Computed values

At the r2SCAN level, CuPtO3 [Cmmm] shows a calculated Eg (with SOC) of 0.06 eV.

At the r2SCAN level, Mg2Pd3Bi2 [R3m] shows a calculated Eg (with SOC) of 0.00 eV.